ReW3Se8 [#44], sulfur-on-selenium substitution (SSe) (site 4 of 4), 1 of 16 replaced; HSE (remark: doubtful: it includes the strain energy of another functional's geometry); energy of substitution -0.5 eV
KNaPH [P3m1], (11-20) surface, 9.9 Å film; GGA-PBEsol; ionization potential 3.0 eV
SnHg3Se4 [I-42m], (100) surface, 15.7 Å film; rMS-RPBEl; conduction band minimum below the vacuum level 4.2 eV
MgAuIn, (110) film, about 9 Å thick, with Cu for the outermost Au; r²SCAN; density of states within about 0.2 eV of the Fermi energy 0.344 states/eV per atom
MoOCl3 [#5], phosphorus-on-oxygen substitution (PO), 1 of 6 replaced; r2SCAN+rVV10; total magnetic moment per cell 5 Bohr magnetons
4Hb-TaSe2, palladium-on-tantalum substitution (PdTa) (site 2 of 2), 1 of 12 replaced; r²SCAN; density of states within about 0.4 eV of the Fermi energy 0.569 states/eV per atom
(11-20)-oriented Cd2Th surface [#191], film thickness 7.5 Å; r²SCAN; average nearest-neighbor distance 3.084 Å; height difference between the highest and lowest nuclei in the film 5.370 Å; shortest nearest-neighbor distance 2.942 Å
HfZrPt2S8 [P2/m]; HSE06+D3; unit-cell edge length a 8.229 Å; cell parameter along the b axis 3.587 Å; cell length c 8.494 Å; density 6.069 g/cm^3; average nearest-neighbor distance 2.428 Å; average bond length from Zr to its 6 closest atoms 2.547 Å